Calculated properties

amorphous-phase InGaZnO$_4$, In atom (bonded to 5 O; 3.59 Å from the defect) at an O vacancy (charge +2; the missing O was bonded to 2 In, 1 Ga and 1 Zn; nearest metals In at 2.3 Å, In at 2.3 Å, Zn at 2.5 Å, Ga at 2.9 Å and Ga at 3.2 Å) by r2SCAN (remark: such values missed their lab check, which had only other elements; a learned potential made the glass) -> quadrupole coupling C_Q of ¹¹⁵In 265 MHz, field-gradient asymmetry η 0.56
non-crystalline HfO$_2$ with 6.7 surface OH groups per square nanometer, reaction [C6H5S]* + HfCl4 → Cl* + [C6H5S]HfCl3 at a full inhibitor layer of benzenethiol (bound by PhSH + OH* → C6H5S* + H2O; 4.2 per nm²), 1.19 nm² supercell, gas pressure 10 Pa by transition-state theory on optB88-vdW//r2SCAN+rVV10 (remark: not checked against measurements; in the adsorbed product the ligand only bridges to the surface; one patch of a glass that a learned potential made; other bonds change too; with estimated vibrations) -> log10 of the reverse rate constant in s⁻¹ (250 °C) 4.5, Arrhenius activation energy of desorption of the gaseous product (250 °C) 0.99 eV, log10 of the rate constant of desorption of the gaseous product in s⁻¹ (250 °C) 10.1
SnAuLi in P6$_3$/mmc, geometry optimized at the r²SCAN level by HSE06 + Boltzmann transport with a constant mean free path (remark: the same calculation in r2SCAN missed its lab check) -> apparent carrier density from the size of the mean Hall coefficient at 295 K 2.96 ×10²² cm⁻³, Hall mobility at 295 K per nm of mean free path 1.57 cm²/(V s)
N dangling-bond defect (two Si back bonds) near the nitrogen-incorporated SiO$_2$/Si(110) interface, 0.2 Å deep in Si, measured from interface 2 by HSE06 (remark: one site in one model; shallow levels aren't counted; the defect moves or rebonds away from this site) -> stable charge with the Fermi level at the VBM of Si 1 e, stable charge with the Fermi level at the CBM of Si 0.00 e
SiCl2CH3 adsorbed on Ni(111) by r2SCAN+rVV10//rev-vdW-DF2 (remark: the same calculation in rev-vdW-DF2 missed its lab check) -> formation energy (against CH4(g), SiH4(g), HCl(g) and H2(g)) -3.22 eV
Cl on P's site in free-standing monolayer phosphorene by rev-vdW-DF2 (remark: such values missed their lab check) -> transition level above valence band (0/-1) 1.22 eV, transition level below conduction band (0/-1) -0.44 eV, transition level relative to the vacuum level (0/-1) -3.94 eV
zinc-blende gallium(III) arsenide, B replacing As (B$_{As}$), charge 0, atom: Ga with 1 B at 2.09 Å and 3 As at 2.49 to 2.51 Å, 2.1 Å from the defect by r2SCAN ΔSCF (remark: such values missed their lab check, which had only other elements; one k-point can split like atoms by about 0.3 eV) -> core-level Ga 2p binding-energy shift (relative to the perfect crystal) -0.41 eV, initial-state part of the Ga 2p shift (relative to the perfect crystal) -0.39 eV, final-state (screening) part of the Ga 2p shift (relative to the perfect crystal) -0.02 eV
anatase TiO2 with 1 Sc for Ti and 1 interstitial H in 16 formula units, lowest arrangement found, stress-free, space group Pm, the ideal anatase cell's axes a ≤ b by LDA (remark: the same calculation in r2SCAN+rVV10 missed its lab check) -> soft-mode frequency along a 171 cm-1, soft-mode frequency along b 250 cm-1, soft-mode frequency along c 331 cm-1, soft-mode share of the ionic permittivity along a 0.11, soft-mode share of the ionic permittivity along b 0.53, soft-mode share of the ionic permittivity along c 0.26
Mg_5 cluster on the clean α-Al$_2$O$_3$(0001) surface, minimum-energy configuration found, non-reacted with the surface by r2SCAN+rVV10 (remark: this method missed its lab check) -> binding energy per atom against isolated adatoms (positive if bound) 0.17 eV, energy to detach one atom as an isolated adatom 0.42 eV, energy per atom relative to the bulk metal -0.05 eV, binding energy per atom against free atoms (positive if bound) 1.87 eV, energy to split into adsorbed clusters of 3 and 2 atoms 0.59 eV
second transition state in the aqueous cleavage of the Sn-N bond of Sn(OH)3-NHSn(OH)3 (a cluster model of the oxidised surface of a nitride of Sn) by HCl, 3 further explicit waters, etchant at 1 mol/L, its parts already together, a path on which the metal first binds the new group; at this point: Sn-N breaks by ωB97M-V/SMD//B3LYP-D4 -> Sn-N Wiberg bond order (bond to the leaving group) 0.07, intrinsic atomic orbital charge on the central Sn 1.84 e, intrinsic atomic orbital charge on the leaving N -0.99 e
amorphous Si3N4 with 4.3 NH2 and 4.3 NH per nm², reaction N-H* + HfCl4 → N-HfCl3* + HCl at a full inhibitor layer of HCOOH (bound by HCOOH + NH2* → CHO2* + NH3; 4.3 per nm²), less one molecule per cell,, 1.16 nm² cell, gas at 10 Pa by transition-state theory on HSE06-D3(BJ)//r2SCAN+rVV10 (remark: not checked against measurements; its edge-sharing tetrahedra may be unusually reactive; one patch of a glass that a learned potential made; the slab has a lower form; with estimated vibrations) -> log10 of the rate constant of the reaction from the adsorbed state in s⁻¹ (250 °C) -1.1
tetragonal (P42/nmc) ZrO$_2$ co-doped with Al on 6.25% and Ga on 6.25% of the cation sites, with compensating vacancies on 3.12% of the O sites, σ = 0, single SQS configuration, Zr$_{28}$Al$_2$Ga$_2$O$_{62}$ by r2SCAN+rVV10 (remark: not checked against measurements; the tetragonal cell is distorted, and is tetragonal only on average) -> mean optical permittivity 4.87
Cl interstitial in amorphous Ga$_2$O$_3$, E$_F$ = E$_{CBM}$, with respect to ½Cl$_2$, site geometry at charge -1: chloride ion, d(Cl–Ga) = 2.35 and 2.55 Å by HISS (remark: a learned potential made the glass; not checked against measurements; one site in one model) -> formation energy (charge -1) -1.22 eV
H interstitial in 4:2:3 (In:Ga:Zn) amorphous In-Ga-Zn oxide, N = 168 atoms, sample 5 by r2SCAN + transition-state theory (remark: a learned potential made the glass; not checked against measurements) -> ratio of the proton's diffusivity to the deuteron's (at 100 °C) 2.3, ratio of the proton's diffusivity to the deuteron's (at 200 °C) 1.9, ratio of the proton's diffusivity to the deuteron's (at 300 °C) 1.7, ratio of the proton's diffusivity to the deuteron's (at 400 °C) 1.6
Ge–Si bond oxidation by aqueous HO$_2$⁻ in the Ge(OSiH$_3$)(SiH$_3$)$_2$-SiH$_3$ cluster model of native-oxide-covered SiGe, with 3 extra water molecules treated explicitly, 1 mol L⁻¹ etchant, oxidation via a multistep mechanism by LC-ωPBE-D3(BJ)/SMD//B3LYP-D4 (remark: this method missed its lab check; the change with temperature is unreliable; ωB97M-V's barriers for Ge and SiGe are far above those from measured etch rates) -> log10 of the Eyring rate per bond in s⁻¹ (80 °C, 1 mol/L of etchant) 3.5
copper interstitial in amorphous InGaZnO$_4$, charge state +1, averaged over the lowest-energy site in each cell by r2SCAN (remark: a learned potential made the glass) -> Bader charge of Cu 0.76 e, net spin moment 0 μB
model SiOCH: methylated a-SiO$_2$, 2.8 Si-CH$_3$ nm⁻², 1.4 OH nm⁻², reaction O-H* + Ru(EtCp)(dmpd) → O-Ru(EtCp)* + Hdmpd (Ru(EtCp)(dmpd) = (2,4-dimethylpentadienyl)(ethylcyclopentadienyl)ruthenium) at a full inhibitor layer of (dimethylamino)trimethylsilane (bound by SiMe3(NMe2) + H* → SiC3H9* + C2H7N; 0.7 per nm²), 1.45 nm² supercell, gas pressure 10 Pa by transition-state theory on HSE06-D3(BJ)//r2SCAN+rVV10 (remark: not checked against measurements; from a constrained structure, not a true saddle; one patch of a glass that a learned potential made; the slab may have a lower form; the top may be a constrained point on the way into the layer; with estimated vibrations) -> Arrhenius activation energy of the reaction from the adsorbed state (250 °C) 1.81 eV, log10 of the rate constant of the reaction from the adsorbed state in s⁻¹ (250 °C) -3.7, log10 of the reverse rate constant in s⁻¹ (250 °C) 5.7, log10 of the reaction probability per collision (250 °C) -16.3
N$_2$ on Cl-precovered Rh(111) (7.0 Cl/nm²), in-plane cell area 1.01 nm² by rev-vdW-DF2 -> N-N bond length within the adsorbate 1.10 Å
aqueous conversion of [Sb(C6H4O2)(OH)(H2O)] (seesaw, singlet, ligand bound by 2 phenolic O) to [Sb(C6H4O2)(OH)(H2O)2] (square pyramidal, singlet, ligand bound by 2 phenolic O), balanced by liquid water; ligand, in any protonation state: catecholate by ωB97M-V/SMD//B3LYP-D4 with 12 explicit outer waters and a learned potential's vibrations (remark: not checked against measurements; unsure by about 10 kJ/mol) -> standard Gibbs energy change at 25 °C 5.0 kJ/mol
intermediate in the aqueous cleavage of the Zn-O bond of Zn(OH)(H2O)2-OZn(OH)(H2O)2 (a cluster model of an oxide of In, Ga, Zn or Sn, such as IGZO or ITO) by HF, 3 further explicit waters, etchant at 1 mol/L, a path on which the metal first binds the new group; at this point: with the bond whole and a new group other than water on the metal by ωB97M-V/SMD//B3LYP-D4 -> Zn-O Wiberg bond order (bond to the leaving group) 0.16, intrinsic atomic orbital charge on the central Zn 1.56 e, intrinsic atomic orbital charge on the leaving O -1.10 e, Zn-F Wiberg bond order (new bond) 0.19
monoclinic ZrO2 in P21/c, Cl on O's site next to a vacancy of O, charge -2, spin 1/2, on the O site with 4 Zr at a mean 2.21 Å and the O site with 3 Zr at a mean 2.09 Å, about C1 symmetry, nucleus: O with 4 Zr at 2.14 to 2.30 Å, 2.3 Å from the atom with the most spin by HSE06 -> principal ¹⁷O hyperfine value (smallest in size) -0.31 MHz, principal ¹⁷O hyperfine value (middle in size) 0.37 MHz, principal ¹⁷O hyperfine value (largest in size) -8.01 MHz, core-polarization part of the isotropic ¹⁷O hyperfine coupling 1.22 MHz
bare Mo(110), reaction [C4H7O]* + Mo(PhEt)2 → [C4H7O]Mo(PhEt)* + PhEt (Mo(PhEt)2 = bis(ethylbenzene)molybdenum) at a full inhibitor layer of butanal (bound by butanal → C4H7O* + ½ H2; 5.9 per nm²), 1.54 nm² cell by optB88-vdW//r2SCAN+rVV10 (remark: not checked against measurements; a product has no bond to the surface, and might desorb; the separated products may be too high) -> reaction energy (from the separated reactants to the separated products) 1.60 eV
clean CoSi$_2$(111) surface with Si–Co–Si trilayer termination, intact adsorbed SiF2, surface coverage 0.91 nm⁻² by r2SCAN on r2SCAN+rVV10 geometries -> work function with the adsorbate 5.47 eV
gas-phase dissociative electron attachment e⁻ + HfMeCl3 → HfMeCl2⁻ + Cl by ωB97M-V//ωB97X-D3(BJ) (remark: not checked against measurements) -> thermochemical threshold energy at 0 K 4.39 eV
amorphous InGa$_3$Zn$_2$O$_8$ capped with amorphous Al$_2$O$_3$, Al atom (bonded to 4 O at 1.81 to 2.23 Å; 1.6 Å from the defect's centre; 3.7 Å into the amorphous Al2O3 from the interface) at an O vacancy (charge 0; 5.2 Å into the amorphous Al2O3 from the interface) in a stack by HSE06 (remark: one small model of the interface) -> intrinsic-atomic-orbital (IAO) charge of Al (ground state) 0.82 e
(001) slab in vacuum with 2 cation layers cleaved from bulk α-PbO$_2$-type TiO$_2$ (space group Pbcn), indexed with a = 4.5 Å, b = 5.5 Å, c = 4.9 Å, no adsorbates by LDA on r2SCAN+rVV10 geometries (remark: not checked against measurements; the film left that phase as it relaxed, and what it became depends on the search; these methods wrongly put other TiO2 phases below rutile) -> energy relative to the bulk rutile (P42/mnm) phase 960.7 meV per cation
3C polytype of SiC (F-43m) with aluminum substituting for 6.25% of the silicon at a dopant density of 3.0×10²¹ cm⁻³, periodically repeated neutral dopants, lattice constants fixed at the undoped r2SCAN values, no SOC by r2SCAN (remark: not checked against measurements) -> Fermi level below the valence band edge (undoped host with as many holes in jellium) 0.261 eV
SiH(NMe2)3 adsorbed on bare Si(100), with buckled dimers (p(2×2)), undissociated, 0.85 molecules/nm² by r2SCAN+rVV10 (remark: this method missed its lab check; at best metastable, as a reacted form is lower in r2SCAN+rVV10) -> adsorption energy (negative if bound) -2.14 eV
zinc-blende carborundum, N interstitial defect (N$_{i}$), zero net charge, N↑ − N↓ = 1 by r2SCAN + T-matrix and Boltzmann transport (remark: this method missed its lab check; leaves out scattering by the defect's spin or reorientation; may not be converged in the phonon mesh) -> threshold defect concentration (lowering the lattice thermal conductivity at 300 K by 10%) 4.5e+18 cm⁻³, threshold defect concentration (lowering the lattice thermal conductivity at 300 K by 50%) 9.3e+19 cm⁻³
gaseous Ni(MeCp)2, name: bis(methylcyclopentadienyl)nickel by ωB97M-V//ωB97X-D3(BJ) -> ground-state spin multiplicity 3
solid Co(C12H20P)(acac) (C12H20P has SMILES CC(C)(C)c1ccc(C(C)(C)C)[p-]1), molecular solid, P$\bar{1}$, 2 f.u. per primitive cell by rev-vdW-DF2 -> shortest intermolecular Co-C contact 3.72 Å
bare Pnma-NiSi(010) (shortest cell edge along b), surface Ni atom (bonded to 4 Si, and to 2 C of the adsorbate; 0.2 Å above the adsorbate-free surface's top heavy atom) beside intact adsorbed hexafluoroacetylacetone (enol), surface coverage 0.89 nm⁻² by PBEsol ΔSCF on r2SCAN+rVV10 geometries (remark: its lab check passed, but had no case like this; the thin slab distorts; the surface is metastable, as it has a lower form) -> core-level Ni 2p3/2 binding-energy shift (relative to the substrate's own line) -0.22 eV